TASK predicts that near-interfacial V_O in an amorphous Al₂O₃/SiO₂ bilayer, both layers amorphous (4.1 Å from interface 2 in a-Al₂O₃, coordinated by 3 Al) (remark: one site in one model; a metastable level in HSE06; includes a wider rearrangement of the stack; the carrier is trapped on other atoms nearby; the same calculation in HSE06 missed its lab check) has a (+1/0) charge transition level above the VBM of amorphous Al₂O₃ of 4.33 eV.